Computed values

When interstitial O near the interface of Al2O3 on GaN(0001) (5.4 Å into the GaN from interface 2, the N face, (000-1), of GaN against Al2O3, bonded to 4 Ga at charge +2, bonded to 2 Ga + 1 N at charge 0) is calculated with HISS (remark: one site in one model; includes a wider rearrangement of the stack; the defect moves or rebonds away from this site; the same calculation in HSE06 missed its lab check), the +2/+1 CTL relative to the GaN VBM is 1.75 eV and the +1/0 CTL relative to the GaN VBM is 2.10 eV.
When near-interfacial oxygen vacancy in the SiO2/GaN(1-100) system (d = 1.5 Å from interface 1 into a-SiO2, local coordination 2 × Si) is calculated with hybrid DFT (HSE06) (remark: one site in one model; a metastable level; a nearby site is lower; a lower state of another sort isn't counted; this method missed its lab check), the +1/0 CTL relative to the GaN VBM is 1.01 eV, the Ec − E(+1/0), GaN is 2.20 eV, the +1/0 trap level above the valence band edge of amorphous SiO2 is 1.95 eV and the depth of the (+1/0) defect level below the conduction band edge of amorphous SiO2 is 5.52 eV.
We ran DFT (r2SCAN) on C replacing Ga near the interface of Si3N4 on the polar GaN surfaces (d = 0.5 Å into GaN, interface 1: Ga-polar GaN(0001)/Si3N4) (remark: one site in one model; includes a wider rearrangement of the stack; the same calculation in HSE06 missed its lab check) and found that its +1/-1 CTL relative to the GaN VBM is 2.33 eV.
When interstitial H in the near-interface region of the Al2SiO5/GaN(0001) system (0.3 Å into GaN from interface 2, N face (000-1) of GaN against Al2SiO5, bonded to 1 N at charge +1 and to 1 Si at charge -1) is calculated with hybrid DFT (HSE06) (remark: one site in one model; a metastable level; the H stays a proton, with its electrons on the stack's own atoms; this method missed its lab check), the 0/-1 CTL relative to the GaN VBM is 2.40 eV, the Ec − E(0/-1), GaN is 0.81 eV, the 0/-1 trap level above the valence band edge of amorphous Al2SiO5 is 3.35 eV and the depth of the (0/-1) defect level below the conduction band edge of amorphous Al2SiO5 is 2.36 eV.
When a missing aluminum atom near the interface of Al0.5Ga0.5N coherently grown on GaN(0001) (Al0.5Ga0.5N side, 4.1 Å from interface 1, adjacent GaN (0001) with Ga polarity, 4 N bonded site) is calculated with HISS (remark: one site in one model; the defect moves or rebonds away from this site; not converged with the cell's size; the same calculation in HSE06 missed its lab check), the +4/+3 CTL relative to the GaN VBM is 0.51 eV and the +3/0 CTL relative to the GaN VBM is 1.14 eV.
We ran hybrid DFT (HSE06) on O on N's site with added H near the interface of pseudomorphic Al0.25Ga0.75N on GaN(0001) (d = 4.2 Å into GaN, interface 1: Ga-polar GaN(0001)/Al0.25Ga0.75N) (remark: one site in one model; a metastable level; the passivant doesn't stay bonded at the defect; this method missed its lab check) and found that its +1/0 CTL relative to the GaN VBM is 1.35 eV.
We ran hybrid DFT (HSE06) on interstitial H near the interface of HfO2 on GaN(0001) (4.6 Å into the amorphous HfO2 from interface 2, the N face, (000-1), of GaN against HfO2, bonded to 1 O at charge +1, bonded to 3 Hf at charge -1) (remark: one site in one model; a metastable level; the H stays a proton, with its electrons on the stack's own atoms; not converged with the cell's size; this method missed its lab check) and found that its 0/-1 CTL relative to the GaN VBM is 1.83 eV, its Ec − E(0/-1), GaN is 1.38 eV, its 0/-1 trap level above the valence band edge of amorphous HfO2 is 2.74 eV and its depth of the (0/-1) defect level below the conduction band edge of amorphous HfO2 is 2.82 eV.